## dissociation of adsorbed CH3C(C)C(CH3)CHO into adsorbed CH3C(C)C(CH3)CO and H on Ru(10-15)
harmonic transition-state theory on rev-vdW-DF2 results
remark: this method missed its lab check on barriers
log10 k_fwd (s⁻¹) at 200 °C: 8.2
log10 k_fwd (s⁻¹) at 300 °C: 9.1
log10 k_fwd (s⁻¹) at 400 °C: 9.8
log10(k_rev/s⁻¹) at 300 °C, per site at unit coverages: 4.2

## Langmuir–Hinshelwood step MoOCl3* + Si(CH3)3* → MoOCl2* + SiCl(CH3)3* on Mo(110)
harmonic transition-state theory on RPBE//rev-vdW-DF2 results
remark: only an estimate, as no saddle converged
200 °C forward rate constant per site at unit coverages, log10(k/s⁻¹): -10.4
300 °C forward rate constant per site at unit coverages, log10(k/s⁻¹): -6.4
400 °C forward rate constant per site at unit coverages, log10(k/s⁻¹): -3.6
log10(k_rev/s⁻¹) at 300 °C, per site at unit coverages: -3.7